crystal & theory & remark & work of separation (WoS) [J/m²] & work of adhesion (capped at twice the metal surface energy) [J/m²] & equilibrium contact angle [degrees] \\
\hline
film of Rh(111) on SrHfO$_{3}$(001) (orthorhombic perovskite structure) & r2SCAN+rVV10 & this method failed a lab check: a work of adhesion's change between two substrates & 1.58 & 1.58 & 114 \\